Relaxed structures from a DFT study of interstitial Li at the Si core of the basal 90° Shockley partial in SiC (P63mc)

They can include metastable forms and reference structures, such as a clean host or a free molecule. Learned potentials proposed many of the starting structures, and made any amorphous part.

The defect in the dipole's cell (C448LiSi448, charge -1), relaxed in r2SCAN:
897
Lattice="19.5304 -20.1947 -1.4829 17.7455 20.1947 1.5496 0 0 12.3107" pbc="T T T"
C 7.013 -2.981 -0.083
Si 5.336 -2.255 -0.098
C 19.113 -17.97 -0.009
Si 20.907 -17.346 -0.019
C 20.99 -15.451 0.001
C 15.695 -15.425 0.011
Si 17.465 -14.804 0.01
Si 22.78 -14.826 0.002
C 17.502 -12.909 0.023
C 22.818 -12.92 0.024
Si 15.737 -12.28 0.026
Si 21.043 -12.287 0.025
Si 26.391 -12.311 0.044
C 10.429 -10.42 0.029
C 15.736 -10.398 0.038
C 21.053 -10.391 0.039
C 26.401 -10.393 0.048
Si 13.962 -9.783 0.039
Si 19.272 -9.762 0.041
Si 24.621 -9.745 0.044
C 8.647 -7.955 0.006
Si 10.419 -7.361 0.039
C 31.818 -5.316 0.042
Si 6.935 -4.855 -0.031
Si 28.183 -4.557 0.046
C 33.748 -2.812 0.021
C 28.173 -2.586 0.034
Si 31.978 -2.142 0.023
C 13.939 -7.903 0.052
C 19.248 -7.865 0.055
C 24.616 -7.829 0.053
C 29.974 -7.821 0.054
Si 15.693 -7.262 0.058
Si 21.02 -7.232 0.056
Si 26.402 -7.171 0.055
C 10.41 -5.511 0.061
C 15.639 -5.377 0.077
C 20.963 -5.34 0.067
C 26.385 -5.253 0.061
Si 12.136 -4.822 0.081
Si 17.386 -4.73 0.077
Si 22.733 -4.692 0.068
C 12.08 -2.935 0.125
C 17.266 -2.837 0.093
C 22.609 -2.8 0.075
Si 15.473 -2.22 0.11
Si 20.782 -2.186 0.082
Si 26.212 -2.055 0.084
C 15.245 -0.334 0.134
C 20.548 -0.305 0.087
C 25.78 -0.224 0.126
Si 18.752 0.322 0.096
Si 24.02 0.363 0.105
Si 10.318 -2.409 0.153
Si 13.421 0.278 0.187
C 9.895 -0.575 0.45
C 8.309 -0.56 1.102
Si 7.89 -2.393 1.442
C 2.939 -0.319 1.427
Si 4.763 0.292 1.374
C 4.943 2.184 1.437
Si 6.78 2.769 1.441
Si 18.25 -17.334 1.533
C 23.662 -15.47 1.537
C 18.335 -15.441 1.545
Si 20.114 -14.813 1.543
Si 7.767 -7.355 1.538
C 7.779 -5.497 1.522
C 4.442 -2.877 1.453
Si 2.718 -2.214 1.462
C 34.897 -0.291 1.541
C 29.649 -0.181 1.503
Si 36.693 0.332 1.532
Si 31.42 0.383 1.533
C 6.823 4.678 1.495
Si 10.431 10.445 1.544
C 15.802 12.309 1.536
C 21.1 12.281 1.536
Si 17.586 12.931 1.533
Si 22.872 12.884 1.536
Si 12.244 12.98 1.535
C 17.649 14.823 1.516
C 22.91 14.761 1.514
Si 14.104 15.488 1.519
Si 19.438 15.451 1.508
C 19.562 17.348 1.481
Si 17.818 17.995 1.489
Si 14.834 -14.782 1.553
C 14.859 -12.896 1.563
C 20.154 -12.913 1.56
C 25.491 -12.943 1.576
Si 13.092 -12.278 1.565
Si 18.384 -12.285 1.564
Si 23.714 -12.293 1.568
C 13.088 -10.408 1.574
C 18.389 -10.395 1.577
C 23.726 -10.388 1.58
Si 11.313 -9.812 1.57
Si 16.612 -9.767 1.58
Si 21.942 -9.754 1.58
Si 27.293 -9.741 1.59
C 11.3 -7.948 1.578
C 16.586 -7.877 1.594
C 21.927 -7.851 1.592
C 27.298 -7.815 1.592
Si 13.051 -7.302 1.592
Si 18.349 -7.245 1.596
Si 23.706 -7.207 1.593
Si 29.081 -7.16 1.591
C 13.015 -5.427 1.615
C 18.289 -5.357 1.611
C 23.662 -5.311 1.602
C 29.095 -5.228 1.586
Si 9.541 -4.92 1.601
Si 14.747 -4.754 1.621
Si 20.048 -4.715 1.609
Si 30.929 -4.65 1.579
Si 25.444 -4.638 1.602
C 14.644 -2.861 1.648
C 19.923 -2.823 1.62
C 31.008 -2.756 1.566
C 25.339 -2.748 1.612
Si 18.116 -2.202 1.63
Si 34.678 -2.183 1.555
Si 23.477 -2.15 1.615
Si 29.213 -2.023 1.56
C 17.902 -0.317 1.639
C 23.17 -0.281 1.628
Si 21.392 0.336 1.624
C 10.508 2.085 1.645
C 15.93 2.202 1.634
C 21.238 2.23 1.61
C 31.596 2.275 1.551
C 26.427 2.382 1.599
Si 12.301 2.77 1.64
Si 17.694 2.837 1.618
Si 22.983 2.873 1.603
Si 33.363 2.879 1.551
Si 28.167 3.003 1.563
C 12.235 4.674 1.598
C 17.611 4.726 1.595
C 22.918 4.76 1.588
C 28.18 4.863 1.567
Si 8.628 5.29 1.559
Si 14.019 5.333 1.594
Si 19.377 5.364 1.589
Si 24.667 5.422 1.583
Si 29.949 5.442 1.566
C 8.638 7.222 1.553
C 13.991 7.241 1.573
C 19.338 7.257 1.573
C 24.642 7.296 1.574
C 29.955 7.316 1.574
Si 12.204 7.868 1.567
Si 17.558 7.879 1.571
Si 22.87 7.89 1.571
Si 28.18 7.913 1.574
C 12.207 9.78 1.551
C 17.551 9.77 1.555
C 22.856 9.764 1.559
Si 15.777 10.408 1.551
Si 21.09 10.394 1.553
Si 26.398 10.374 1.566
C 9.557 -3.089 1.664
Si 12.862 -2.261 1.673
Si 16.095 0.308 1.662
Si 26.626 0.512 1.689
C 12.572 -0.378 1.754
Si 10.702 0.185 1.888
Si 7.493 0.207 2.75
C 5.623 -0.36 2.883
Si 6.935 -4.855 3.046
C 7.013 -2.981 2.995
Si 5.336 -2.255 2.98
Si 2.08 0.32 2.976
Si 28.79 0.531 3.042
C 7.687 2.106 2.97
C 2.249 2.213 2.997
Si 4.06 2.827 2.985
Si 5.933 5.335 3.036
Si 22.072 15.42 3.045
C 16.905 17.362 3.033
C 19.113 -17.97 3.068
Si 20.907 -17.346 3.059
C 20.99 -15.451 3.078
C 15.697 -15.424 3.089
Si 17.466 -14.803 3.087
Si 22.78 -14.826 3.08
C 17.503 -12.908 3.1
C 22.818 -12.92 3.102
Si 15.738 -12.279 3.103
Si 21.043 -12.287 3.102
Si 26.391 -12.311 3.122
C 10.429 -10.419 3.106
C 15.736 -10.398 3.115
C 21.053 -10.391 3.116
C 26.401 -10.393 3.126
Si 13.962 -9.783 3.116
Si 19.272 -9.762 3.118
Si 24.621 -9.745 3.121
C 8.647 -7.955 3.083
C 13.939 -7.902 3.129
C 19.248 -7.865 3.132
C 24.616 -7.829 3.13
C 29.974 -7.82 3.131
Si 10.419 -7.361 3.116
Si 15.693 -7.262 3.135
Si 21.02 -7.232 3.132
Si 26.401 -7.17 3.131
C 10.41 -5.511 3.138
C 20.962 -5.341 3.144
C 26.384 -5.253 3.136
C 31.817 -5.316 3.119
Si 22.733 -4.692 3.142
Si 28.182 -4.555 3.123
C 33.747 -2.812 3.098
C 28.171 -2.584 3.113
Si 26.208 -2.053 3.142
Si 31.976 -2.142 3.098
C 32.259 -0.261 3.074
Si 34.046 0.348 3.079
C 34.216 2.24 3.087
C 23.855 2.258 3.143
C 29.01 2.396 3.095
Si 9.544 2.694 3.137
Si 20.349 2.851 3.147
Si 30.766 2.932 3.093
Si 25.571 2.955 3.135
C 9.528 4.628 3.116
C 14.933 4.711 3.138
C 20.271 4.737 3.13
C 25.545 4.826 3.122
C 30.817 4.814 3.103
Si 11.32 5.299 3.128
Si 16.708 5.353 3.131
Si 22.03 5.38 3.124
Si 27.304 5.456 3.109
C 11.311 7.222 3.107
C 16.67 7.252 3.112
C 21.994 7.267 3.112
C 27.295 7.322 3.112
Si 9.532 7.87 3.093
Si 14.885 7.874 3.109
Si 20.22 7.882 3.109
Si 25.521 7.905 3.111
C 9.538 9.792 3.082
C 14.882 9.773 3.093
C 20.207 9.766 3.095
C 25.511 9.769 3.105
Si 13.106 10.42 3.088
Si 18.439 10.403 3.091
Si 23.739 10.381 3.096
C 13.129 12.33 3.076
C 18.459 12.298 3.074
C 23.739 12.256 3.08
Si 14.922 12.946 3.073
Si 20.235 12.917 3.071
C 14.981 14.84 3.059
C 20.292 14.806 3.051
Si 16.782 15.466 3.052
C 15.639 -5.377 3.155
Si 12.136 -4.822 3.158
Si 17.386 -4.729 3.153
C 12.08 -2.935 3.203
C 17.267 -2.837 3.168
C 22.608 -2.801 3.153
Si 10.318 -2.409 3.231
Si 15.473 -2.22 3.186
Si 20.781 -2.186 3.157
C 15.245 -0.334 3.213
C 20.545 -0.305 3.163
C 25.761 -0.227 3.194
Si 18.751 0.322 3.173
Si 24.01 0.362 3.161
C 13.24 2.171 3.19
C 18.595 2.215 3.158
Si 15.014 2.819 3.17
Si 13.421 0.278 3.265
C 9.895 -0.575 3.527
C 8.309 -0.56 4.179
C 4.441 -2.877 4.531
Si 7.89 -2.393 4.52
Si 2.718 -2.214 4.539
C 2.939 -0.319 4.505
Si 4.763 0.292 4.451
C 4.943 2.184 4.515
Si 6.78 2.769 4.519
C 18.019 19.891 4.55
Si 18.252 -17.334 4.61
C 23.662 -15.47 4.614
C 18.336 -15.441 4.623
Si 14.837 -14.779 4.63
Si 20.114 -14.813 4.621
C 14.861 -12.894 4.641
C 20.155 -12.913 4.638
Si 13.093 -12.276 4.642
Si 18.385 -12.285 4.641
Si 23.715 -12.293 4.645
Si 11.313 -9.811 4.648
Si 7.767 -7.354 4.616
C 7.779 -5.497 4.6
C 31.011 -2.757 4.643
Si 34.678 -2.183 4.632
Si 29.222 -2.021 4.634
C 34.899 -0.291 4.616
C 29.663 -0.182 4.591
Si 36.694 0.332 4.609
Si 31.428 0.383 4.614
C 31.599 2.276 4.629
Si 33.365 2.88 4.628
Si 28.17 3.008 4.64
C 6.823 4.678 4.573
C 28.181 4.866 4.645
Si 8.628 5.29 4.637
Si 29.95 5.444 4.644
C 8.638 7.222 4.631
Si 12.204 7.868 4.644
Si 17.559 7.879 4.649
Si 22.87 7.89 4.649
C 12.207 9.78 4.628
C 17.551 9.77 4.633
C 22.856 9.764 4.637
Si 10.43 10.445 4.621
Si 15.777 10.408 4.629
Si 21.09 10.394 4.631
Si 26.398 10.375 4.644
C 15.802 12.309 4.614
C 21.1 12.281 4.613
Si 17.586 12.931 4.61
Si 22.872 12.884 4.614
Si 12.244 12.98 4.612
C 17.649 14.823 4.593
C 22.91 14.761 4.592
Si 14.103 15.489 4.596
Si 19.438 15.451 4.586
C 19.562 17.348 4.558
Si 17.818 17.996 4.566
C 25.491 -12.943 4.654
C 13.089 -10.407 4.652
C 18.389 -10.395 4.654
C 23.726 -10.388 4.657
Si 16.612 -9.768 4.657
Si 21.942 -9.755 4.657
Si 27.293 -9.741 4.667
C 11.3 -7.948 4.656
C 16.585 -7.877 4.671
C 21.926 -7.852 4.669
C 27.297 -7.814 4.67
Si 13.051 -7.302 4.67
Si 18.348 -7.246 4.673
Si 23.706 -7.21 4.669
Si 29.082 -7.161 4.668
C 13.015 -5.427 4.693
C 18.288 -5.358 4.688
C 23.661 -5.314 4.677
C 29.096 -5.229 4.662
Si 9.541 -4.92 4.679
Si 14.748 -4.754 4.698
Si 20.045 -4.717 4.685
Si 30.93 -4.651 4.656
Si 25.444 -4.644 4.675
C 9.557 -3.089 4.742
C 14.645 -2.861 4.725
C 19.915 -2.825 4.693
C 25.34 -2.751 4.68
Si 18.111 -2.202 4.705
Si 23.476 -2.152 4.688
C 17.904 -0.317 4.718
C 23.167 -0.283 4.695
Si 16.095 0.308 4.741
Si 21.388 0.337 4.698
Si 26.651 0.518 4.711
C 10.508 2.085 4.723
C 15.931 2.202 4.712
C 21.238 2.23 4.687
C 26.43 2.386 4.673
Si 12.3 2.77 4.718
Si 17.695 2.837 4.696
Si 22.981 2.88 4.674
C 12.235 4.674 4.676
C 17.611 4.726 4.673
C 22.917 4.762 4.665
Si 14.019 5.333 4.672
Si 19.378 5.364 4.667
Si 24.668 5.424 4.66
C 13.991 7.241 4.651
C 19.338 7.257 4.651
C 24.642 7.297 4.652
C 29.956 7.318 4.652
Si 28.18 7.914 4.651
Si 12.863 -2.261 4.751
C 12.572 -0.378 4.832
Si 10.702 0.185 4.965
Si 7.493 0.207 5.828
C 5.623 -0.36 5.961
C 7.687 2.106 6.047
C 19.114 -17.969 6.146
Si 20.907 -17.346 6.136
Si 6.935 -4.855 6.124
C 7.013 -2.981 6.072
Si 5.335 -2.255 6.057
Si 2.08 0.321 6.054
Si 28.817 0.539 6.129
C 2.249 2.213 6.074
Si 4.06 2.827 6.063
Si 5.933 5.335 6.114
Si 20.235 12.917 6.149
C 14.981 14.84 6.136
C 20.292 14.806 6.129
Si 22.072 15.42 6.123
Si 16.782 15.466 6.13
C 16.905 17.362 6.111
C 20.99 -15.45 6.156
C 15.698 -15.423 6.166
Si 17.468 -14.803 6.165
Si 22.78 -14.826 6.157
C 17.503 -12.908 6.178
C 22.818 -12.92 6.179
Si 15.738 -12.278 6.181
Si 21.043 -12.287 6.18
Si 26.391 -12.311 6.2
C 10.429 -10.418 6.184
C 15.737 -10.397 6.193
C 21.052 -10.391 6.194
C 26.4 -10.393 6.203
Si 13.962 -9.782 6.194
Si 19.271 -9.763 6.196
Si 24.62 -9.745 6.199
C 8.647 -7.955 6.161
C 13.939 -7.902 6.207
C 19.246 -7.867 6.21
C 24.616 -7.828 6.208
C 29.974 -7.821 6.208
Si 10.419 -7.361 6.194
Si 15.693 -7.262 6.213
Si 21.017 -7.237 6.21
Si 26.401 -7.171 6.209
C 10.41 -5.511 6.216
C 15.639 -5.377 6.232
C 20.957 -5.347 6.221
C 31.818 -5.316 6.196
C 26.384 -5.249 6.214
Si 12.136 -4.822 6.236
Si 17.386 -4.73 6.231
Si 22.725 -4.709 6.213
Si 28.188 -4.563 6.2
C 17.267 -2.837 6.247
C 22.582 -2.82 6.211
C 33.749 -2.813 6.176
C 28.183 -2.59 6.188
Si 20.763 -2.19 6.228
Si 26.253 -2.08 6.18
Si 31.98 -2.142 6.175
C 20.554 -0.307 6.244
C 32.273 -0.262 6.151
C 25.802 -0.207 6.246
Si 34.054 0.348 6.156
Si 24.005 0.395 6.194
C 18.597 2.214 6.237
C 34.219 2.24 6.164
C 23.857 2.268 6.218
C 29.02 2.406 6.172
Si 9.544 2.694 6.215
Si 15.014 2.819 6.248
Si 20.352 2.849 6.225
Si 30.774 2.938 6.17
Si 25.58 2.96 6.209
C 9.528 4.628 6.194
C 14.933 4.711 6.216
C 20.273 4.736 6.209
C 25.546 4.828 6.2
C 30.821 4.818 6.181
Si 11.32 5.299 6.206
Si 16.708 5.353 6.209
Si 22.031 5.379 6.203
Si 27.305 5.461 6.186
C 11.311 7.223 6.185
C 16.67 7.252 6.19
C 21.995 7.266 6.19
C 27.295 7.325 6.189
Si 9.532 7.87 6.17
Si 14.885 7.874 6.187
Si 20.22 7.881 6.187
Si 25.521 7.906 6.189
C 9.538 9.792 6.16
C 14.883 9.773 6.17
C 20.207 9.766 6.173
C 25.511 9.77 6.183
Si 13.106 10.42 6.165
Si 18.439 10.403 6.169
Si 23.739 10.382 6.174
C 13.129 12.33 6.153
C 18.459 12.298 6.152
C 23.739 12.256 6.157
Si 14.922 12.946 6.15
C 12.081 -2.936 6.281
Si 10.318 -2.409 6.308
Si 15.473 -2.22 6.265
C 15.245 -0.335 6.29
Si 13.421 0.278 6.343
Si 18.754 0.322 6.253
C 13.24 2.171 6.268
C 9.895 -0.575 6.605
C 8.309 -0.56 7.257
Si 4.763 0.292 7.529
C 4.441 -2.877 7.609
Si 7.89 -2.393 7.598
Si 2.718 -2.214 7.617
C 2.938 -0.319 7.582
C 4.943 2.184 7.593
Si 6.78 2.769 7.596
C 19.562 17.348 7.636
Si 17.818 17.995 7.644
C 18.019 19.891 7.627
Si 18.252 -17.333 7.689
C 23.662 -15.47 7.692
C 18.336 -15.44 7.701
Si 14.839 -14.778 7.708
Si 20.115 -14.813 7.699
C 14.862 -12.893 7.719
C 20.155 -12.913 7.716
C 25.491 -12.943 7.732
Si 13.093 -12.276 7.721
Si 18.385 -12.285 7.719
Si 23.714 -12.293 7.723
C 13.089 -10.407 7.73
C 18.388 -10.396 7.733
C 23.726 -10.388 7.735
Si 11.313 -9.811 7.726
Si 16.612 -9.768 7.735
Si 21.942 -9.755 7.735
Si 27.293 -9.741 7.745
C 11.3 -7.948 7.734
C 16.585 -7.877 7.75
C 21.926 -7.852 7.747
C 27.297 -7.814 7.747
Si 7.767 -7.354 7.694
Si 13.051 -7.302 7.748
Si 23.706 -7.209 7.748
Si 29.083 -7.163 7.746
C 7.779 -5.497 7.677
C 29.098 -5.231 7.74
Si 30.933 -4.653 7.734
C 31.014 -2.76 7.721
Si 34.679 -2.183 7.71
Si 29.229 -2.022 7.715
C 34.901 -0.291 7.696
C 29.692 -0.186 7.663
Si 36.695 0.333 7.687
Si 31.445 0.383 7.689
C 31.604 2.278 7.706
Si 33.369 2.881 7.706
Si 28.184 3.028 7.716
C 6.823 4.678 7.651
C 22.919 4.76 7.744
C 28.186 4.878 7.723
Si 8.628 5.29 7.715
Si 14.019 5.333 7.75
Si 19.378 5.364 7.744
Si 24.669 5.423 7.738
Si 29.955 5.45 7.721
C 8.638 7.222 7.708
C 13.991 7.241 7.729
C 19.338 7.257 7.728
C 24.643 7.297 7.73
C 29.958 7.322 7.73
Si 12.204 7.868 7.722
Si 17.559 7.879 7.726
Si 22.871 7.89 7.727
Si 28.181 7.915 7.729
C 12.207 9.78 7.706
C 17.551 9.77 7.71
C 22.856 9.764 7.715
Si 10.431 10.444 7.698
Si 15.777 10.408 7.707
Si 21.09 10.394 7.709
Si 26.398 10.375 7.721
C 15.802 12.309 7.691
C 21.1 12.281 7.691
Si 17.586 12.931 7.688
Si 22.872 12.884 7.691
Si 12.245 12.979 7.69
C 17.649 14.823 7.671
C 22.91 14.761 7.67
Si 14.105 15.488 7.673
Si 19.438 15.451 7.663
Si 18.347 -7.247 7.751
C 13.015 -5.427 7.771
C 18.287 -5.359 7.766
C 23.659 -5.307 7.758
Si 9.541 -4.92 7.756
Si 14.748 -4.755 7.776
Si 20.045 -4.719 7.765
Si 25.446 -4.644 7.757
C 9.557 -3.089 7.819
C 14.645 -2.861 7.803
C 19.919 -2.825 7.776
C 25.344 -2.749 7.768
Si 12.863 -2.261 7.828
Si 18.112 -2.203 7.786
Si 23.372 -2.231 7.77
Li 25.061 -0.867 7.795
C 17.904 -0.318 7.795
C 23.2 -0.296 7.785
Si 16.095 0.308 7.818
Si 21.403 0.333 7.781
Si 26.765 0.577 7.81
C 10.508 2.085 7.8
C 15.931 2.202 7.79
C 21.244 2.225 7.766
C 26.442 2.41 7.751
Si 12.3 2.77 7.795
Si 17.695 2.837 7.774
Si 22.984 2.877 7.758
C 12.235 4.674 7.753
C 17.611 4.726 7.751
C 12.571 -0.378 7.91
Si 10.702 0.185 8.043
Si 7.493 0.207 8.905
C 5.623 -0.36 9.038
Si 5.335 -2.255 9.135
Si 2.08 0.321 9.132
C 7.687 2.106 9.125
Si 4.06 2.827 9.141
C 19.114 -17.969 9.224
Si 20.907 -17.346 9.215
C 20.99 -15.451 9.234
C 15.697 -15.423 9.244
Si 17.467 -14.803 9.243
Si 22.78 -14.826 9.235
C 8.647 -7.955 9.239
Si 6.935 -4.855 9.202
C 7.013 -2.981 9.15
C 32.275 -0.261 9.232
Si 34.056 0.348 9.236
Si 28.846 0.544 9.179
C 2.249 2.213 9.152
C 34.219 2.241 9.243
C 29.024 2.41 9.248
Si 30.778 2.942 9.248
Si 5.933 5.335 9.191
Si 9.532 7.87 9.248
C 9.538 9.792 9.237
C 14.883 9.773 9.248
Si 13.106 10.42 9.243
Si 18.439 10.403 9.246
C 13.129 12.33 9.231
C 18.459 12.298 9.229
C 23.739 12.256 9.235
Si 14.922 12.946 9.228
Si 20.235 12.917 9.226
C 14.981 14.84 9.214
C 20.292 14.806 9.206
Si 22.072 15.42 9.2
Si 16.783 15.466 9.207
C 16.906 17.362 9.188
C 17.503 -12.908 9.256
C 22.818 -12.92 9.257
Si 15.738 -12.279 9.26
Si 21.043 -12.287 9.258
Si 26.391 -12.311 9.277
C 10.429 -10.419 9.262
C 15.736 -10.398 9.272
C 21.053 -10.391 9.272
C 26.4 -10.393 9.281
Si 13.962 -9.783 9.272
Si 19.271 -9.763 9.274
Si 24.62 -9.745 9.277
C 13.939 -7.902 9.285
C 19.246 -7.867 9.288
C 24.616 -7.828 9.285
C 29.975 -7.821 9.287
Si 10.419 -7.361 9.272
Si 15.693 -7.262 9.291
Si 21.017 -7.237 9.289
Si 26.401 -7.171 9.287
C 10.41 -5.511 9.294
C 15.639 -5.377 9.31
C 20.957 -5.347 9.301
C 31.819 -5.316 9.275
C 26.385 -5.249 9.292
Si 12.136 -4.822 9.314
Si 17.386 -4.73 9.309
Si 22.725 -4.709 9.308
Si 28.19 -4.566 9.28
C 17.267 -2.837 9.326
C 22.583 -2.82 9.33
C 33.75 -2.813 9.254
C 28.186 -2.594 9.271
Si 15.473 -2.22 9.343
Si 20.764 -2.19 9.322
Si 31.981 -2.142 9.254
C 20.557 -0.307 9.32
Si 18.755 0.322 9.328
C 13.24 2.171 9.345
C 18.598 2.214 9.313
C 23.86 2.269 9.302
Si 9.544 2.694 9.292
Si 15.014 2.819 9.325
Si 20.352 2.849 9.304
Si 25.582 2.959 9.294
C 9.528 4.628 9.271
C 14.933 4.711 9.293
C 20.273 4.736 9.285
C 25.547 4.827 9.279
C 30.822 4.821 9.258
Si 11.32 5.299 9.283
Si 16.708 5.353 9.286
Si 22.031 5.379 9.281
Si 27.305 5.461 9.265
C 11.311 7.223 9.262
C 16.67 7.252 9.268
C 21.995 7.266 9.267
C 27.295 7.325 9.268
Si 14.884 7.874 9.265
Si 20.22 7.881 9.265
Si 25.521 7.907 9.267
C 20.207 9.766 9.25
C 25.511 9.77 9.261
Si 23.739 10.382 9.252
C 12.081 -2.936 9.358
Si 10.318 -2.409 9.386
Si 26.262 -2.088 9.353
C 15.245 -0.335 9.368
C 25.824 -0.209 9.361
Si 13.421 0.278 9.42
Si 24.013 0.397 9.375
C 9.895 -0.575 9.683
C 8.309 -0.56 10.335
Si 4.763 0.292 10.607
C 4.441 -2.877 10.686
Si 7.89 -2.393 10.675
Si 2.718 -2.214 10.695
C 2.939 -0.319 10.66
C 29.672 -0.184 10.732
C 4.943 2.184 10.67
Si 6.78 2.769 10.674
C 6.823 4.678 10.728
C 17.649 14.823 10.749
C 22.91 14.761 10.747
Si 19.438 15.451 10.741
C 19.562 17.348 10.714
Si 17.818 17.995 10.722
C 18.02 19.891 10.706
Si 18.251 -17.334 10.766
C 23.662 -15.47 10.77
C 18.335 -15.441 10.779
Si 14.835 -14.781 10.786
Si 20.114 -14.813 10.777
C 14.86 -12.895 10.796
C 20.155 -12.913 10.794
C 25.491 -12.943 10.809
Si 13.092 -12.277 10.799
Si 18.384 -12.285 10.797
Si 23.715 -12.293 10.801
C 13.088 -10.408 10.808
C 18.389 -10.395 10.811
C 23.727 -10.388 10.813
Si 11.313 -9.812 10.804
Si 16.612 -9.768 10.813
Si 21.942 -9.755 10.813
Si 27.293 -9.741 10.823
C 11.3 -7.948 10.811
C 16.585 -7.877 10.827
C 21.926 -7.852 10.825
C 27.297 -7.814 10.825
Si 7.767 -7.354 10.772
Si 13.051 -7.302 10.826
Si 18.348 -7.246 10.829
Si 23.706 -7.211 10.828
Si 29.082 -7.162 10.825
C 7.779 -5.497 10.755
C 13.015 -5.427 10.849
C 18.288 -5.358 10.845
C 23.662 -5.314 10.838
C 29.097 -5.23 10.82
Si 9.541 -4.92 10.834
Si 20.045 -4.717 10.844
Si 30.932 -4.652 10.813
Si 25.445 -4.644 10.839
C 31.013 -2.758 10.799
Si 34.679 -2.183 10.788
Si 29.226 -2.025 10.798
C 34.9 -0.291 10.776
Si 36.695 0.332 10.766
Si 31.436 0.384 10.764
C 21.24 2.229 10.844
C 31.601 2.277 10.785
C 26.434 2.384 10.832
Si 22.983 2.88 10.843
Si 33.368 2.88 10.784
Si 28.174 3.012 10.794
C 12.235 4.674 10.831
C 17.611 4.726 10.828
C 22.918 4.762 10.822
C 28.182 4.868 10.799
Si 8.628 5.29 10.792
Si 14.019 5.333 10.827
Si 19.378 5.364 10.822
Si 24.668 5.424 10.817
Si 29.952 5.445 10.799
C 8.638 7.222 10.786
C 13.991 7.241 10.806
C 19.338 7.257 10.806
C 24.642 7.297 10.807
C 29.956 7.319 10.807
Si 12.204 7.868 10.8
Si 17.559 7.879 10.804
Si 22.87 7.89 10.805
Si 28.18 7.915 10.808
C 12.207 9.78 10.784
C 17.551 9.77 10.788
C 22.856 9.764 10.792
Si 10.431 10.444 10.776
Si 15.777 10.408 10.784
Si 21.09 10.394 10.786
Si 26.398 10.375 10.799
C 15.802 12.309 10.769
C 21.1 12.281 10.769
Si 17.586 12.931 10.766
Si 22.872 12.884 10.769
Si 12.245 12.979 10.768
Si 14.105 15.488 10.752
Si 14.747 -4.754 10.854
C 9.557 -3.089 10.897
C 14.645 -2.861 10.881
C 19.916 -2.825 10.858
C 25.344 -2.75 10.855
Si 12.863 -2.261 10.906
Si 18.112 -2.202 10.865
Si 23.48 -2.152 10.853
C 17.904 -0.317 10.871
C 23.18 -0.281 10.874
Si 16.095 0.308 10.895
Si 21.394 0.337 10.862
Si 26.656 0.521 10.941
C 10.508 2.085 10.878
C 15.931 2.202 10.867
Si 12.3 2.77 10.873
Si 17.695 2.837 10.851
C 12.571 -0.378 10.987
Si 10.702 0.185 11.121
Si 7.493 0.207 11.983
C 5.623 -0.36 12.116
Si 2.08 0.321 12.21
Si 28.81 0.535 12.248
C 7.687 2.106 12.203
C 2.249 2.213 12.23
Si 4.06 2.827 12.218
C 32.263 -0.261 12.309
Si 34.049 0.348 12.314
C 34.217 2.24 12.321
C 29.013 2.398 12.326
Si 30.769 2.935 12.326
C 9.528 4.628 12.349
C 30.818 4.815 12.335
Si 5.933 5.335 12.269
Si 27.304 5.456 12.343
C 11.311 7.223 12.34
C 16.67 7.252 12.345
C 21.994 7.267 12.345
C 27.295 7.322 12.345
Si 9.532 7.87 12.326
Si 14.885 7.874 12.342
Si 20.22 7.882 12.342
Si 25.521 7.906 12.345
C 9.538 9.792 12.315
C 14.882 9.773 12.326
C 20.207 9.766 12.328
C 25.511 9.769 12.338
Si 13.106 10.42 12.321
Si 18.439 10.403 12.324
Si 23.739 10.382 12.329
C 13.129 12.33 12.309
C 18.459 12.298 12.307
C 23.739 12.256 12.313
Si 14.922 12.946 12.306
Si 20.235 12.917 12.304
C 14.981 14.84 12.292
C 20.292 14.806 12.284
Si 22.072 15.42 12.278
Si 16.783 15.466 12.285
C 16.906 17.362 12.266
C 13.24 2.171 12.423
C 18.596 2.215 12.391
C 23.858 2.258 12.377
Si 9.544 2.694 12.37
Si 15.014 2.819 12.403
Si 20.35 2.851 12.382
Si 25.574 2.954 12.372
C 14.933 4.711 12.371
C 20.272 4.737 12.363
C 25.546 4.824 12.356
Si 11.32 5.299 12.361
Si 16.708 5.354 12.364
Si 22.03 5.38 12.359
C 18.019 19.891 13.784
